At the r2SCAN meta-GGA level, intermetallic Ca5In2Sn (I4/mcm) shows a V/N of 32.5 Å3/atom.
At the r²SCAN shifted to the HSE06 gap level, Li3NpV2Se6 (lithium neptunium vanadium selenide) (P-1) shows a refractive index at 589 nm for light polarized at 30° to a of 2.57, a 589 nm index of refraction with vibration direction nearly normal to (001) of 2.83 and a refractive index at 589 nm for light polarized at 59° to b of 3.31.
At the r2SCAN meta-GGA level, HoAg2In (Fm-3m) shows an elastic constant C11 of 105 GPa, an elastic constant C12 of 80.8 GPa and an elastic constant C44 of 49.1 GPa.
At the r2SCAN meta-GGA level, La3Si2 (P4/mbm) shows a volume magnetization μ0M of 0.060 T and a spin polarization of the density of states at the Fermi level of 33 %.
According to r2SCAN meta-GGA, CeIrSi3 (cerium iridium silicide) (I4mm) has a per-atom electron population of the occupied Ce(5d) states of 2.3, an occupied Ce 5d band centre relative to EF of -3.54 eV, a per-atom electron population of the occupied Ce(4f) states of 1.2, an occupied Ce 4f band centre relative to EF of -0.56 eV, a per-atom electron population of the occupied Ir(5d) states of 8.1 and an occupied Ir 5d band centre relative to EF of -3.93 eV.
At the r2SCAN meta-GGA level, intermetallic ScPd8Ga2 (C2/m) shows an average imaginary part of the interband relative permittivity (800–2500 nm) of 41.
At the r²SCAN shifted to the HSE06 gap level, Na2S5 (Pba2) shows a na(589 nm) of 2.47, a refractive index nb at 589 nm of 2.37 and a refractive index nc at 589 nm of 2.03.
According to r2SCAN meta-GGA, LaOs4Sb12 (lanthanum osmium antimonide) (Im-3) has an unscreened intraband plasma energy of 1.82 eV, a lowest plasmon energy ħω_pl of 16.33 eV, a total solar absorptance of an opaque surface of 53 %, a T_vis of a 10 nm film of 20 % and an average imaginary part of the interband relative permittivity (800–2500 nm) of 6.3.
At the r2SCAN meta-GGA level, intermetallic Co2Ir (Cm) shows an average Bader volume per Co atom of 10.4 Å3 and an average Bader volume per Ir atom of 15.7 Å3.
At the r2SCAN meta-GGA level, Ni6AlB3 (nickel aluminum boride) (Cmc2_1) shows an Im ε_inter at ħω = 3 eV of 11 and an Im ε_inter at ħω = 5 eV of 9.5.
At the r²SCAN+rVV10 level, C8H24La2O20P4 (P-1) shows an electron effective mass m* (in-plane) of 8.6 mₑ, an electron DOS effective mass of 6.1 mₑ, an effective density of states for electrons at T = 300 K of 3.7e+20 cm^-3, an energy separation between the two lowest conduction bands of 0.08 eV, a hole effective mass of 41 mₑ and an effective mass of holes within the layers of 29 mₑ.
According to r2SCAN meta-GGA, La4Rh8P9 (lanthanum rhodium phosphide) (Cmcm) has an average imaginary part of the interband relative permittivity (800–2500 nm) of 25.
According to r2SCAN meta-GGA, intermetallic Hf3Ni2Zn3 (P-62m) has an unscreened intraband plasma energy of 4.23 eV, a lowest principal unscreened plasma frequency of 3.39 eV, a lowest plasmon energy ħω_pl of 15.37 eV, a localized surface plasmon resonance quality factor −ε1/ε2 at 633 nm of 0.15, a total solar absorptance of an opaque surface of 41 % and a T_vis of a 10 nm film of 23 %.
According to r2SCAN meta-GGA, HfTa5B4 (hafnium tantalum boride) (P4/m) has an electric field gradient Vzz at Hf of 7.18 ×10²¹ V/m², an asymmetry parameter of the electric field gradient at Hf of 0.00, a magnitude of the Hf quadrupole coupling constant of 585 MHz, a position of the highest-frequency peak in the hafnium NQR spectrum of 125 MHz, an electric field gradient Vzz at B of 0.19 ×10²¹ V/m² and an asymmetry parameter of the electric field gradient at B of 0.94.
At the r²SCAN with spin–orbit coupling level, RuSeS (Pmn2_1) shows an electronic band gap at the r2SCAN+SOC level of 0.86 eV.
According to r2SCAN meta-GGA, FrNa4Hg3F12 (francium sodium mercury fluoride) (Im-3) has a net spin magnetic moment including spin–orbit interaction of 0.96 μB per formula unit.
According to r2SCAN meta-GGA, NaLi3Np2S6 (sodium lithium neptunium sulfide) (C2/m) has an energy separation to the next valence band of the same spin of 0.00 eV.
According to r2SCAN meta-GGA, intermetallic MgCrRh6 (P4/mmm) has a mean Bader charge on magnesium atoms of 1.62 e, a mean Bader charge on chromium atoms of 1.06 e and a mean Bader charge on rhodium atoms of -0.45 e.
At the r2SCAN meta-GGA level, Na4Pm3PuS8 (R-3m) shows a μ_Pu (excl. 4f moments) of 4.73 μ_B.
According to r2SCAN meta-GGA, BaGeMoO6 (P312) has a first-order pressure coefficient of the electronic gap of -3.9 meV/GPa, a calculated volumetric deformation potential of the energy gap of 0.36 eV, a calculated dE_g^dir/d ln V of 0.36 eV and an inverse volume compressibility of 92.7 GPa.
According to HSE06 hybrid DFT, C8H5CoKO5 (C2/c) has a calculated energy gap of 3.34 eV.
According to r²SCAN+rVV10, RbAgScBr5 (C2/c) has a mean Bader charge on rubidium atoms of 0.86 e, a mean Bader charge on silver atoms of 0.50 e, a mean Bader charge on scandium atoms of 1.93 e and a mean Bader charge on bromine atoms of -0.66 e.
According to r²SCAN+U, Li2FeV(P2O7)2 (P1) has a mean Bader charge on lithium atoms of 0.92 e, a mean Bader charge on iron atoms of 2.07 e, a mean Bader charge on vanadium atoms of 2.07 e, a mean Bader charge on phosphorus atoms of 3.89 e and a mean Bader charge on oxygen atoms of -1.54 e.
At the r2SCAN meta-GGA level, Ca2Pt4Ge3Sb (P-4m2) shows a per-atom electron population of the occupied Pt(5d) states of 9.1, an occupied Pt 5d band centre relative to EF of -3.87 eV, a per-atom electron population of the occupied Ge(4s) states of 1.6, an occupied Ge 4s band centre relative to EF of -9.14 eV, a per-atom electron population of the occupied Ge(4p) states of 3.0 and an occupied Ge 4p band centre relative to EF of -3.96 eV.
At the r2SCAN meta-GGA level, Hf6BP2 (P-62m) shows a shortest Hf–B bond length of 2.47 Å and a shortest Hf–P bond length of 2.73 Å.
At the r2SCAN meta-GGA level, intermetallic Sc4Ir3Pd (P4/mmm) shows an electronic DOS at the Fermi energy of 0.30 per eV per atom.
According to r²SCAN+rVV10, C11H11NO5Zn (P21) has a valence-band density-of-states effective mass of 8.4 mₑ, a Nv at 300 K of 6.1e+20 cm^-3 and an energy separation between the two highest valence bands of 0.04 eV.
According to r2SCAN meta-GGA, YScTeO6 (P-31c) has a per-atom electron population of the occupied Y(4d) states of 1.0, an occupied Y 4d band centre relative to the VBM of -2.57 eV, a per-atom electron population of the occupied Sc(3d) states of 1.1, an occupied Sc 3d band centre relative to the VBM of -2.34 eV, a per-atom electron population of the occupied Te(5s) states of 0.7 and an occupied Te 5s band centre relative to the VBM of -8.73 eV.
According to r2SCAN meta-GGA, intermetallic Mn5Ru3 (Cmmm) has an elastic constant C11 of 218 GPa, an elastic constant C12 of 140 GPa, an elastic constant C13 of 121 GPa, an elastic constant C22 of 220 GPa, an elastic constant C23 of 115 GPa and an elastic constant C33 of 237 GPa.
At the r2SCAN meta-GGA level, Zr11Pt4Zn9 (Cmmm) shows an E_form of -0.57 eV per atom.
According to r2SCAN meta-GGA, AcIO5 (C2/c) has a mean Bader charge on actinium atoms of 2.41 e, a mean Bader charge on iodine atoms of 3.64 e and a mean Bader charge on oxygen atoms of -1.21 e.
According to r2SCAN meta-GGA, intermetallic IrPd5Al6 (Immm) has a shear modulus of 50.4 GPa, a tensile modulus of 138 GPa, a Poisson's ratio of 0.37, a density of 8.70 g/cm3, an inverse volume compressibility of 181 GPa and a universal elastic anisotropy index of 4.3.